BeZnSeTe (P3m1, no. 156) (+1.5% (0001) biaxial strain) was studied in DFT-PBE, where its strain energy Es equals 3.839 meV atom⁻¹ and its average in-plane stress (tensile positive) equals 1.793 GPa.
Within DFT-PBEsol, PdFeCo3Ni3 (P4mm, no. 99) is found to have a spin polarisation of the electronic states near the Fermi level of -70.19 % and a largest local spin magnetic moment μ_spin of 2.709 μ_B.
Pb2ZrNbO6 (P4/mmm, no. 123) was studied in DFT-PBE, where its electronic DOS in a window of about ±0.2 eV centered on the Fermi energy equals 0.418 states/eV per atom.
Within DFT (r2SCAN), ZrAg (R-3m) is found to have an electronic DOS in a window of about ±0.2 eV centered on the Fermi energy of 0.994 states/eV per atom, an average Fermi velocity of 4.211 10⁵ m/s and an E − E(P4/nmm) of 260.8 meV atom⁻¹.
Mo4MnFeB4 (P4/m) was studied in SevenNet-l3i5 (machine-learned potential), where its mean atomic volume equals 10.5 Å³/atom.
Within PET-MAD-S 1.6 (machine-learned potential), SnPbSi (Pm, no. 6) (remark: without LO-TO splitting) is found to have a highest optical phonon frequency at Γ of 415 cm-1.
Cd2SeTe (P3m1) was studied in r2SCANh, where its calculated smallest valence-to-conduction band gap at the same k-point equals 1.128 eV.
GdCu6Zn2In4 (Immm, no. 71) was studied in PBE+U, where its magnetic moment per atom equals 0.00 μ_B/atom.